{"formula": "O in place of one Ru atom 4.2 Å below the Al/Ru-terminated RuAl(110) surface", "case": "O relaxes off the site", "xc": "rev-vdW-DF2", "O height above the topmost atoms of the clean surface [Å]": -4.75, "distance of O from the ideal lattice position [Å]": 1.15, "O–Al NN distance [Å]": 1.86, "O–Ru NN distance [Å]": 2.27, "atoms-in-molecules (AIM) charge of oxygen [e]": -1.42, "greatest distance moved by a host atom [Å]": 0.09}
{"formula": "O absorbed interstitially just under the Si-terminated CoSi2(111) surface", "case": "O coverage 4.0 atoms/nm² (2 per cell), most weakly bound atom at its most stable subsurface site within 2.58 Å of the surface, the rest staying adsorbed", "xc": "rev-vdW-DF2", "O height above the topmost atoms of the clean surface [Å]": -1.66, "O–Si NN distance [Å]": 1.70, "O–Co NN distance [Å]": 1.91, "nearest-neighbor O–O distance between this atom and the rest of the layer [Å]": 3.18, "atoms-in-molecules (AIM) charge of oxygen [e]": -1.54}
{"formula": "O substituting for one Mo atom at a depth of 1.2 Å in Si-terminated hexagonal MoSi2(10-11)", "case": "O displaced from the lattice site after relaxation", "xc": "rev-vdW-DF2", "O height above the topmost atoms of the clean surface [Å]": 0.33, "distance of O from the ideal lattice position [Å]": 1.97, "O–Si NN distance [Å]": 1.70, "atoms-in-molecules (AIM) charge of oxygen [e]": -1.57, "greatest distance moved by a host atom [Å]": 1.00}
{"formula": "one oxygen atom incorporated on the nickel sublattice of NiAl at 2.1 Å below the Al/Ni-terminated (110) face", "case": "O displaced from the lattice site after relaxation", "xc": "rev-vdW-DF2", "remark": "metastable, as the impurity lies lower away from the site", "O height above the topmost atoms of the clean surface [Å]": -2.17, "distance of O from the ideal lattice position [Å]": 1.17, "O–Al NN distance [Å]": 1.96, "O–Ni NN distance [Å]": 2.00, "atoms-in-molecules (AIM) charge of oxygen [e]": -1.67, "greatest distance moved by a host atom [Å]": 0.29}